Calculations on Zr substituting for Ti in Ti3IrPdIn3 [P-6] (1 in 9) with vdW-DF2 (remark: doubtful: it includes the strain energy of another functional's geometry) yield a substitution energy of -0.31 eV. With rev-vdW-DF2, we obtain for a Bi-on-Sn substitution (site 1 of 2) in triclinic zirconium tin sulfide ZrSnS4 [P1] (1/4 substitution) (remark: doubtful: it includes the strain energy of another functional's geometry) a substitution energy of 0.86 eV. Calculations on a Lu-on-Ba substitution in tetragonal barium ruthenium nitride Ba2RuN2 [I4/mmm] (1/10 substitution) with DFT-LDA (remark: doubtful: it includes the strain energy of another functional's geometry) yield a substitution energy of -0.81 eV. With optPBE-vdW, we obtain for Se substituting for Sb in Al2AsSb [C2/m] (1 in 18) (remark: doubtful: it includes the strain energy of another functional's geometry) a substitution energy of -1.34 eV.